formula & symmetry & system & method & calculated widest band gap in the vicinity of the Fermi level [eV] & calculated energy separation between the highest filled and lowest empty states [eV] \\
\hline
rhombohedral Cd5Se2Te6Zn3 & #160 & neutral native selenium interstitial, 48-atom simulation cell & r2SCANh & 1.305 & 1.305 \\